| Compound | System | Functional | Remark | Result |
|---|---|---|---|---|
| aluminum nitride | zinc-lithium pair (Zn_Al–Li_Al), defect charge -1, total spin 1, approximate point group Cs | DD-PBE0 on HSE06 geometries | - | sum of Al atomic spin populations 0.01 electrons; sum of Li atomic spin populations 0.07 electrons; sum of N atomic spin populations 1.91 electrons; sum of Zn atomic spin populations 0.02 electrons |
| corundum (alumina) | zinc-germanium pair (Zn_Al–Ge_Al), charge state -1, total spin 1/2, approximate point group C3 | PBEsol on HSE06 geometries | this charge is never the stable one | sum of Al atomic spin populations 0.03 electrons; sum of Ge atomic spin populations 0.38 electrons; sum of O atomic spin populations 0.59 electrons; sum of Zn atomic spin populations 0.00 electrons |